DFT results

Q: What does r2SCAN on r2SCAN+rVV10 geometries give for a C atom (bonded to 3 H and O) of intact adsorbed MeOH on a-Al2O3 functionalized with OH at 7.2 groups/nm² (areal coverage of 0.90 per square nanometer) (remark: one small patch, and a learned potential made the glass; the surface is metastable, as it has a lower form)?
A: The Bader charge of C (ground state) is 0.34 e, the Bader charge of C (with the core hole, counting its charge) is -0.60 e and the adsorbate's gain of Bader electrons with the core hole (which overstates the charge transfer) is 0.12.

Q: What does r2SCAN on r2SCAN+rVV10 geometries give for a C atom (bonded to 3 H and C; one of 2 alike) of intact adsorbed iPrOH on clean (0001) surface of cobalt (areal coverage of 1.19 per square nanometer) (remark: the hole is probably overscreened in this small cell)?
A: The Bader charge of C (with the core hole, counting its charge) is -1.12 e and the adsorbate's gain of Bader electrons with the core hole (which overstates the charge transfer) is 0.31.

Task: estimate the r2SCAN on r2SCAN+rVV10 geometries result for a C atom (in C4H12NSi; bonded to 3 H and N; one of 2 alike) of the adsorbed product of the step SiMe2(NMe2)2 → SiMe2(NMe2)* + NMe2* on bare TiN(100) surface (areal coverage of 0.86 per square nanometer) (remark: the product may have lower forms).
Answer: Bader charge of C (ground state) 0.33 e

Task: estimate the r2SCAN on r2SCAN+rVV10 geometries result for a C atom (bonded to 3 H and C) of intact adsorbed acetic acid on bare AlN(10-10) surface (areal coverage of 1.08 per square nanometer) (remark: at best metastable, as a reacted form is lower).
Answer: Bader charge of C (ground state) -0.02 e, Bader charge of C (with the core hole, counting its charge) -1.13 e and adsorbate's gain of Bader electrons with the core hole (which overstates the charge transfer) 0.23

Task: estimate the r2SCAN on r2SCAN+rVV10 geometries result for a C atom (bonded to O and Ru, and to 3 Mo of the surface) of intact adsorbed RuCpEt(CO)2 on O-covered Mo(110) (0.50 ML, threefold sites, 2×1) (areal coverage of 0.89 per square nanometer).
Answer: Bader charge of C (ground state) 0.21 e, Bader charge of C (with the core hole, counting its charge) -0.42 e and adsorbate's gain of Bader electrons with the core hole (which overstates the charge transfer) 1.01

Task: estimate the r2SCAN on r2SCAN+rVV10 geometries result for a C atom (bonded to 2 H, N and C) of intact adsorbed BuNH2 on clean (111) surface of copper (areal coverage of 1.14 per square nanometer).
Answer: Bader charge of C (ground state) 0.33 e

Q: What does r2SCAN on r2SCAN+rVV10 geometries give for a C atom (in C2H6Al; bonded to 3 H and Al; one of 2 alike) of reacted AlMe3 (split into C2H6Al (on O) and CH3 (on Si)) on a-SiO2 functionalized with OH at 4.1 groups/nm² (areal coverage of 0.69 per square nanometer) (remark: one small patch, and a learned potential made the glass; the surface is metastable, as it has a lower form; other products may be lower)?
A: The Bader charge of C (ground state) is -0.62 e, the Bader charge of C (with the core hole, counting its charge) is -1.35 e and the adsorbate's gain of Bader electrons with the core hole (which overstates the charge transfer) is 0.09.

Q: What does r2SCAN on r2SCAN+rVV10 geometries give for a C atom (bonded to 3 H and In; one of 2 alike) of intact adsorbed InMe3 on clean C54 TiSi2(001) surface (areal coverage of 0.64 per square nanometer) (remark: the thin slab distorts; the surface is metastable, as it has a lower form; at best metastable, as a reacted form is lower)?
A: The Bader charge of C (ground state) is -0.38 e, the Bader charge of C (with the core hole, counting its charge) is -1.21 e and the adsorbate's gain of Bader electrons with the core hole (which overstates the charge transfer) is 0.49.

Task: estimate the r2SCAN on r2SCAN+rVV10 geometries result for a C atom (bonded to 2 H, C and Zn, and to Ru of the surface; one of 2 alike) of intact adsorbed ZnEt2 on bare RuAl(110) surface (areal coverage of 1.00 per square nanometer) (remark: at best metastable, as a reacted form is lower).
Answer: Bader charge of C (ground state) -0.35 e, Bader charge of C (with the core hole, counting its charge) -1.13 e and adsorbate's gain of Bader electrons with the core hole (which overstates the charge transfer) 0.62

Task: estimate the r2SCAN on r2SCAN+rVV10 geometries result for a C atom (in a molecule with no bond to the surface; bonded to 3 H and C) of intact adsorbed EtOH on (OH + H)/Si(100)-(2×1) (one pair per dimer, all OH on one side of the row) (areal coverage of 0.85 per square nanometer).
Answer: Bader charge of C (ground state) 0.03 e, Bader charge of C (with the core hole, counting its charge) -1.12 e and adsorbate's gain of Bader electrons with the core hole (which overstates the charge transfer) 0.07

Q: What does r2SCAN on r2SCAN+rVV10 geometries give for a C atom (bonded to 3 H and N; one of 4 alike) of gaseous tetramethylethylenediamine (tmeda) (in the isolated-molecule limit)?
A: The Bader charge of C (ground state) is 0.39 e and the Bader charge of C (with the core hole, counting its charge) is -0.75 e.

Q: What does r2SCAN on r2SCAN+rVV10 geometries give for a C atom (bonded to 2 O and C, and to O of the surface) of intact adsorbed CF3COOH on Ir(111) with a quarter monolayer of O adsorbed at fcc hollows in a (2×2) pattern (areal coverage of 0.98 per square nanometer) (remark: at best metastable, as a reacted form is lower; a bond of the surface opens)?
A: The Bader charge of C (ground state) is 1.67 e, the Bader charge of C (with the core hole, counting its charge) is 0.51 e and the adsorbate's gain of Bader electrons with the core hole (which overstates the charge transfer) is 1.12.

Q: What does r2SCAN on r2SCAN+rVV10 geometries give for a C atom (bonded to H, 2 C and Mg; one of 5 alike) of intact adsorbed MgCp2 on bare Rh(111) (coverage 1.01 per nm²) (remark: partly dissociated, with a bond stretched by over 18%; at best metastable, as a reacted form is lower)?
A: The Bader charge of C (ground state) is -0.05 e and the range of the initial-state C 1s shifts over the like atoms (highest less lowest) is 0.27 eV.

Task: estimate the r2SCAN on r2SCAN+rVV10 geometries result for a C atom (bonded to 2 O, and to O and Hf of the surface) of intact adsorbed CO2 on hydroxylated monoclinic HfO2(-111) surface (2.3 terminal OH/nm², 2.3 bridging OH/nm²) (areal coverage of 0.76 per square nanometer) (remark: at best metastable, as a reacted form is lower; less sure, as electrons probably drifted into a level that the hole pulls down).
Answer: Bader charge of C (with the core hole, counting its charge) 0.94 e and adsorbate's gain of Bader electrons with the core hole (which overstates the charge transfer) 0.81

Task: estimate the r2SCAN on r2SCAN+rVV10 geometries result for a C atom (in C6H18N3Si; bonded to 3 H and N; C-N 1.45 Å) of reacted SiH(NMe2)3 (split into C6H18N3Si (on Ru) and H (on Ru)) on clean (0001) surface of ruthenium (areal coverage of 0.99 per square nanometer) (remark: other products may be lower).
Answer: Bader charge of C (ground state) 0.34 e

Q: What does r2SCAN on r2SCAN+rVV10 geometries give for a C atom (in C2H3O2; bonded to 2 O and C) of reacted acetic acid (split into C2H3O2 (on In and Zn) and H (on O)) on bare amorphous InGaZnO4 (coverage 0.86 per nm²) (remark: one small patch, and a learned potential made the glass; other products may be lower)?
A: The Bader charge of C (ground state) is 1.65 e.

Task: estimate the r2SCAN on r2SCAN+rVV10 geometries result for a C atom (in C9H24HfN3; bonded to 3 H and N; C-N 1.45 Å) of the adsorbed product of the step N-H* + Hf(NEtMe)4 → N-Hf(NEtMe)3* + HNEtMe on β-Si3N4 (0001) with surface densities of 6.0 nm⁻² for NH2 and 6.0 nm⁻² for NH (areal coverage of 0.67 per square nanometer) (remark: the product may have lower forms).
Answer: Bader charge of C (ground state) 0.37 e, Bader charge of C (with the core hole, counting its charge) -0.77 e and adsorbate's gain of Bader electrons with the core hole (which overstates the charge transfer) 0.12

Q: What does r2SCAN on r2SCAN+rVV10 geometries give for a C atom (bonded to H, 2 C and Y; one of 15 alike) of gaseous tris(cyclopentadienyl)yttrium (YCp3) (isolated molecule)?
A: The Bader charge of C (ground state) is -0.13 e, the Bader charge of C (with the core hole, counting its charge) is -1.28 e and the range of the initial-state C 1s shifts over the like atoms (highest less lowest) is 0.10 eV.

Q: What does r²SCAN give for C trapped at a vacancy of Si in RuSi in Pm-3m (C next to 1 Si and 4 Ru)?
A: The Bader charge of C is -1.35 e and the Bader volume of C is 10.1 Å³.

Q: What does r2SCAN on r2SCAN+rVV10 geometries give for a C atom (bonded to 2 H and 2 C; one of 2 alike) of gaseous bis(ethylcyclopentadienyl)magnesium (Mg(EtCp)2) (in the isolated-molecule limit)?
A: The Bader charge of C (ground state) is 0.11 e and the Bader charge of C (with the core hole, counting its charge) is -1.08 e.

Task: estimate the r2SCAN on r2SCAN+rVV10 geometries result for a C atom (in C4F3; bonded to F and C, and to 2 W of the surface) of reacted hexafluorobutadiene (split into 3 × F (on W) and C4F3 (on W)) on bare W(110) (coverage 0.88 per nm²) (remark: other products may be lower).
Answer: Bader charge of C (ground state) 0.23 e, Bader charge of C (with the core hole, counting its charge) -0.59 e and adsorbate's gain of Bader electrons with the core hole (which overstates the charge transfer) 0.90